Calculated properties

formula; space group; system; method; remark; result
GaSb; F-43m; S on Sb's site at the Sb core of the 30° Shockley partial, Burgers vector 1/6⟨112⟩, line along ⟨110⟩, glide plane (111), core structure: glide set, with its core atoms paired along the line, one defect per 17.3 Å of line; dielectric-dependent r²SCAN hybrid on r²SCAN geometries; "the same calculation in r2SCAN missed its lab check in Si; includes the potential of a charged line, which depends on the cell; an electronic state is unsure"; defect–dislocation interaction energy at EF = Eg/2 above the VBM, attraction counted as positive, charge -1 at the core and +1 in bulk 0.83 eV
uncovered Al(111) surface; -; "reaction Me* + H* → CH4 (ligand's removal by adsorbed hydrogen; following CH4 → Me* + H*), slab model with a 1.10 nm² lateral cell"; transition-state theory on rev-vdW-DF2//r²SCAN+rVV10; not checked against measurements; "log10(k/s⁻¹) at 100 °C -0.2; log10(k/s⁻¹) at 200 °C 2.6; log10(k/s⁻¹) at 300 °C 4.4; log10(k/s⁻¹) at 400 °C 5.7"
Ga adatom on Au(111); -; -; PBEsol; the same calculation in r2SCAN+rVV10 missed its lab check on metal adatoms; adatom adsorption energy, E_ads = E(slab+atom) − E(slab) − E(atom) -3.165 eV
hafnon (HfSiO4); -; defect pair of Si-site Al and a missing O atom, charge 0, spin 1/2, about Cs symmetry, nucleus: O with 1 Si at 1.65 Å and 2 Hf at 2.15 to 2.24 Å, 3.85 Å from the atom with the most spin; HSE06; the sign means little, as η is near 1; "CQ(¹⁷O) 3.52 MHz; EFG asymmetry parameter η 0.97"
amorphous In-Zn-O with In:Zn = 1:5; -; "O atom (bonded to 2 In and 3 Zn; 3.88 Å from the defect) at an O vacancy holding two H (charge 0; as two H on metals; the missing O was bonded to 2 In and 2 Zn; nearest metals Zn at 1.9 Å, In at 2.2 Å, In at 2.5 Å, Zn at 2.7 Å and Zn at 3.6 Å)"; r²SCAN; "such values missed their lab check; a learned potential made the glass"; "¹⁷O QCC (C_Q) -1.33 MHz; EFG asymmetry parameter η 0.54"
Fe on In's site with added H near the interface of amorphous HfO2 on amorphous In2O3; -; 3.0 Å into the amorphous In2O3 from interface 1; r²SCAN; "one site in one model; includes a wider rearrangement of the stack; not checked against measurements"; "binding energy of H relative to interstitial H at 4.9 Å into the amorphous In2O3, positive for bound, EF at the a-In2O3 VBM -0.17 eV; H binding energy relative to interstitial H 4.9 Å into a-In2O3, positive if bound, EF at midgap of a-In2O3 -0.17 eV"
a shorted capacitor of wurtzite AlN (0001) between Ru(0001) electrodes; -; 8 cation planes thick, hcp Ru strained to fit the film, abrupt single-domain model, with 1/3 H added for each outermost cation at its top interface, polarized away from the top interface; HSE06 band edges on the r²SCAN+rVV10 line-up; "this method missed its lab check; sensitive to the k-mesh"; "electron barrier Φe at the interface with negative bound polarization charge 3.20 eV; conduction-band offset from the electrode Fermi level (P toward the interface) 3.30 eV; EF − EV at the interface that the polarisation points away from 2.48 eV; p-type SBH (polarization into the interface) 2.37 eV"
missing gallium atom with added H near the interface of amorphous Al2O3 on amorphous InGaZnO4; -; within non-crystalline InGaZnO4, 2.2 Å from interface no. 1; HSE06; "one site in one model; a metastable level; the glass itself may hold the carrier; the passivant doesn't stay bonded at the defect; includes a wider rearrangement of the stack; an unsure charge correction; this method missed its lab check"; ε(+4/+3) − E_VBM, a-InGaZnO4 1.97 eV
baddeleyite-type HfO2; -; defect pair of Hf-site Nb and a missing Hf atom, ground-state structure at each charge state q; HSE06; not checked against measurements; "P_min (q = -3, EF at VBM), lowest principal value of the elastic dipole tensor Pij (P > 0 for expansion) -2.2 eV; intermediate principal value of the elastic dipole tensor (positive = expansive) for charge state -3, Fermi level at the VBM 1.3 eV; highest principal component of the elastic dipole tensor, P_max (charge state -3, Fermi level at the valence band maximum, positive for expansion of the host) 14.4 eV"
adsorbed SiH3CH3 on a NiSi(111) surface terminated by nickel and silicon and already carrying 1.9 acetylacetonate ligands per square nanometer; -; 1.54 nm² cell, acac: acetylacetonate; rev-vdW-DF2; -; "adsorbate net charge from Bader charge analysis -0.01 e; ΔWF on adsorption -0.04 eV; harmonic ν_max of the adsorbate 3025 cm-1"
β-Ga2O3; -; Ga-site Na, Ga sublattice position coordinated by 6 O atoms, mean separation 2.00 Å, total spin magnetization 0 μB (charge state 0), 1 μB (charge state -1); HSE06; "a lower electronic state was found; one vibration describes it poorly; from an extrapolated curve; such barriers missed their lab check, and real ones can be far lower"; "classical thermal barrier for electron capture from the 1D configuration-coordinate model, starting charge state 0 0.21 eV; Eb (Marcus), electron capture, q = 0 0.02 eV"
Hf1 O4 Zr1; #7; Hf-site Si, total spin moment of 1 μB in the -1 charge state and 0 μB in the -2 charge state; r²SCAN; this method missed its lab check; "(1-/2-) charge transition level above the VBM 4.28 eV; (1-/2-) charge transition level below the CBM 0.19 eV"
bare Ru(0001); -; "band of the antisymmetric deformation of CH3 bonded to N (mixed with the umbrella of CH3 bonded to N; the higher in wavenumber of 2 such; 2 modes per cell) at the reacting site before the step NMe2* → MeN=CH2* + H* (earlier: NMe2 is adsorbed alone), 1.0 nm² cell"; rev-vdW-DF2; not checked against measurements; surface-normal component of the infrared intensity per cell 3.1 km/mol
initially bare rutile SnO2(110), after replacing 2.3 O per nm² by 2 Br each; -; reaction O(surface) + Br2(g) → 2 Br(surface) + 1/2 O2(g), 1.29 nm² cell; HSE06//r²SCAN+rVV10; "not checked against measurements; sensitive to the slab's thickness"; average ΔE of reaction over the coverage range from zero to the present coverage -0.58 eV
Si2 Ti1; #63; defect pair of an interstitial C atom and a missing Si atom, vacancy on the 4c Si site whose nearest neighbor is Si at 2.51 Å, in a hole beside the vacant site; PBEsol + defect scattering theory; not checked against measurements; isotropic average of the dilute-limit defect resistivity per at.% 58.5 μΩ cm per at.%
Si(CH3)4 + PH3 → CH3Si(CH3)2PH2 + CH4 (gas-phase protonolysis); -; -; transition-state theory with Eckart tunneling on r²SCAN-D4//ωB97X-D3(BJ); the same calculation in ωB97M-V missed its lab check on rates; "base-10 logarithm of the limiting high-pressure rate constant k∞ in cm³ molecule⁻¹ s⁻¹ at 100 °C -50.2; base-10 logarithm of the limiting high-pressure rate constant k∞ in cm³ molecule⁻¹ s⁻¹ at 200 °C -42.4; base-10 logarithm of the limiting high-pressure rate constant k∞ in cm³ molecule⁻¹ s⁻¹ at 300 °C -37.2; base-10 logarithm of the limiting high-pressure rate constant k∞ in cm³ molecule⁻¹ s⁻¹ at 400 °C -33.5"
α-cristobalite SiO2(101) with 4.9 single silanols per nm²; -; "band of the wag of CH2 bonded to two C (mixed with the C-C stretch of CH2 bonded to two C; C-C stretch of CH bonded to two C and Ir; the lower in wavenumber of 2 such; one mode per cell) at the reacting site after the step O-H* + Ir(MeCp)(chd) → O-Ir(chd)* + MeCpH (chd = 1,3-cyclohexadiene), 1.6 nm² cell"; PBEsol; "such values missed their lab check in r2SCAN+rVV10; the product may have lower forms"; ν̃_harm 1256 cm-1
bare GaN (10-10) substrate; -; "C atom (in C5HF6O2; bonded to O and 2 C) of reacted hexafluoroacetylacetone (enol) (split into C5HF6O2 (on Ga and N) and H (on N)), at a coverage of 1.01/nm²"; PBEsol ΔSCF on r²SCAN+rVV10 geometries; "its lab check passed, but had no case like this; other products may be lower"; EB(C 1s) (adsorbate-free surface E_vac = 0, calibrated to one experimental line) 291.77 eV
elementary reaction Hhfac* → hfac* + H* at the (100) face of rhodium; -; Hhfac: hexafluoroacetylacetone (enol), hfac: hexafluoroacetylacetonate; RPBE//rev-vdW-DF2; -; "forward barrier Ea,fwd, referenced to the adsorbed reactant 0.91 eV; apparent activation barrier, referenced to the gas-phase reactant 0.50 eV"
bilayer of MoSiGeN4 (N-Ge-N-Mo-N-Si-N from the bottom) on WSi2N4 in AbBcBbA CaAbAaC stacking; -; stacking order: bottom → top, anions: uppercase, in-plane lattices: strained to match; HSE06-D3(BJ) on r²SCAN+rVV10 geometries; "not checked against measurements; sensitive to the layer spacing, which this method didn't relax"; E − E(AbBcBbA BcCaCcB) 7.86 meV per unit cell
process *cyclo-C5H5 → *CHCHCHCHCH on the Cu(111) facet; -; -; rev-vdW-DF2; not checked against measurements; reaction energy with each species adsorbed separately 1.50 eV
Ta(110) (clean surface); -; "C atom (in C5MoO5; bonded to O and Mo; one of 2 alike) of the adsorbed product of the step Mo(CO)6 → Mo(CO)5* + CO*, at a coverage of 0.81/nm²"; PBEsol ΔSCF on r²SCAN+rVV10 geometries; "its lab check passed, but had no case like this; the product may have lower forms"; C 1s core-level binding energy relative to EF (calibrated against one experimental peak) 285.80 eV
sapphire (Al2O3); -; defect pair of Al-site Zn and Al-site Zn, charge 0, spin 1, about Ci symmetry, nucleus: O with 3 Al at 1.83 to 1.94 Å and 1 Zn at 1.93 Å, 2.82 Å from the atom with the most spin, mean of 2 alike; DD-PBE0 on HSE06 geometries; HSE06, which gave the structure, may spread the hole too far; "isotropic part of the ¹⁷O hyperfine tensor -4.94 MHz; A_dip(¹⁷O) (A∥ = A_iso + 2A_dip) -5.28 MHz; CQ(¹⁷O) 2.93 MHz; ∫(ρ↑ − ρ↓) dV over the atom's Voronoi cell 0.058 electrons"
third transition state in the aqueous cleavage of the B-O bond of B(OH)2-OSi(OH)3 (a cluster model of borosilicate glass) by water; -; "2 further explicit waters, in pure water, associative path; at this point: H transfer"; B3LYP-D4/C-PCM; -; "d(B–O) for the bond to the leaving group 1.587 Å; imaginary frequency (absolute value) 601 cm-1"
amorphous Ga-Zn-O with Ga:Zn = 5:1; -; "H atom (of a hydroxyl; nearest O at 0.997 and 1.57 Å; its O has Ga at 1.88 Å (which has 4 O), Ga at 1.91 Å (5 O)) at interstitial H (charge +1; as a hydroxyl; nearest metals Ga at 2.5 Å, Ga at 2.6 Å, Ga at 2.6 Å, Ga at 2.7 Å and Ga at 3.3 Å)"; r²SCAN; "such values missed their lab check, which had only other elements; a learned potential made the glass; includes a lasting rearrangement of the glass"; "²H quadrupole coupling constant C_Q 0.194 MHz; EFG asymmetry parameter η 0.05"
the reaction TiF4* → TiF3* + F* on Al-terminated Al3Ti(110) precovered with 3.6 CH3CH(CH2)CH3 per nm²; -; 1.4 nm² cell; rev-vdW-DF2; "the saddle has no imaginary mode on a rigid slab; the layer rearranges into a higher form than its reference, and a lower one may exist"; "Ti-F separation at the saddle point for the dissociating bond 2.87 Å; net adsorbate charge at the transition state from Bader analysis -2.24 e; zero-point energy contribution to the forward activation barrier -0.02 eV"
Ru1 Si1; #221; (110)[001] shear at a constant hydrostatic pressure of 8 GPa, other stress components relaxed, stress and strain relative to the hydrostatic state; r²SCAN; past the first instability in r2SCAN; ΔV/V0 at shear strain γ = 35% 6.9 %
[La(C5H7O2)(OH)(H2O)4]⁺(aq); -; "distorted pentagonal bipyramidal, singlet, ligand bound by 2 carbonyl O; ligand, in any protonation state: acetylacetonate"; B3LYP-D4/C-PCM with no outer waters; -; "bond length r(O-H) at the H bearing the most positive charge 0.970 Å; zero-point vibrational energy (ZPVE) 561.2 kJ/mol; coordination number of lanthanum 7"
cubic Y2O3; Ia-3; Ge on Y's site next to interstitial H, charge 0, C1 symmetry, local vibrational mode: the highest of 3, mainly a stretch of O-H; r²SCAN; rough, as the stretch pulls hard on its neighbours; "H→D isotope shift of the defect's harmonic vibrational frequency -801.3 cm-1; harmonic isotopic frequency ratio ω_H/ωD (D substituted for the H atom of the defect) 1.374; change in harmonic vibrational frequency on ¹⁸O labelling of one ¹⁶O lying 1.00 Å from the H of the defect -9.4 cm-1"
single Fe adatom at a close-packed step of Ir(100); -; -; r²SCAN+rVV10; this method missed its lab check on barriers; "hopping activation energy on the upper side of the step, on the terrace 1.068 eV; energy barrier for hops parallel to the step, at its lower edge 0.774 eV; step-descent barrier by hopping, from the upper step edge 1.362 eV; excess energy of the hop-down transition state over the terrace-hop transition state 0.408 eV; step-edge exchange barrier for downward transport, referenced to the adatom at the upper edge 1.662 eV; Ehrlich–Schwoebel barrier for exchange (step-descent saddle energy minus terrace saddle energy) 0.708 eV"
Ni3Si; Pm-3m; Nb on Si's site; r²SCAN; -; "q_Bader(Nb) 1.29 e; Nb magnetic moment 0 Bohr magnetons; trace of the relaxation volume tensor 6.8 Å^3; d_min(Nb-Ni) 2.50 Å"
Si-O bond breaking by acid hydrolysis (H3O⁺, aqueous) in the Si(OSiH3)(OH)2-OSiH3 cluster model of SiO2; -; 1 M etchant, 6 more waters treated explicitly, associative channel; ωB97M-V/SMD//B3LYP-D4; "this method missed its lab check; probably too high, as the hydronium must stay beside the bond"; "ΔG‡(25 °C, largest rise from reactants or any earlier minimum) 78.6 kJ/mol; common logarithm of the transition-state theory (TST) rate per bond per second in 1 molar etchant at 25 °C -1.0; log_10 of the per-bond second-order Eyring rate constant (M⁻¹ s⁻¹) at 25 °C in the dilute limit -1.0"